Simulation summary

Formula, Symmetry, Case, Theory, Remark, Result
H4MnO2Cl2, "C2/m, #12", "Se incorporated on the Cl sublattice, sublattice concentration 1/8", DFT (r2SCAN), not the ground state, computed largest gap near EF 1.600 eV; computed E_gap (HOMO-LUMO) 0.053 eV
MgHgZn3S5, "Cm, #8", "neutral missing Zn atom (site 3 of 3), supercell of 30 atoms", vdW-DF-C09, "doubtful: the moment doesn't fit the electron count, so bands are partly filled on this k-mesh", computed largest gap near EF 1.340 eV; computed E_gap (HOMO-LUMO) 0.000 eV
MgZnTe2, "P-4m2, #115", "Cl incorporated on the Te sublattice, sublattice concentration 1/16", PBE+D3, -, computed largest gap near EF 1.413 eV; computed E_gap (HOMO-LUMO) 0.000 eV
Hf3ZrO8, "Amm2, #38", "neutral missing O atom (site 4 of 6), supercell of 24 atoms", RPBE, -, computed largest gap near EF 2.670 eV; computed E_gap (HOMO-LUMO) 1.260 eV
Li3SrGaTe4, "P-43m, #215", -, HSE06+D3(BJ), -, computed largest gap near EF 1.519 eV; computed E_gap (HOMO-LUMO) 1.519 eV
Mo2SeTe3, "P3m1, #156", "As incorporated on the Te sublattice (site 3 of 3), sublattice concentration 1/12", DFT (LDA), -, computed largest gap near EF 0.353 eV; computed E_gap (HOMO-LUMO) 0.000 eV
CO2, "Ima2, #46", "P incorporated on the O sublattice (site 2 of 3), 12.5% P substitution", HSE06@PBE, doubtful, computed largest gap near EF 2.426 eV
MgCo2S4, Fd-3m, -, DFT (LDA), -, computed largest gap near EF 0.587 eV; computed E_gap (HOMO-LUMO) 0.587 eV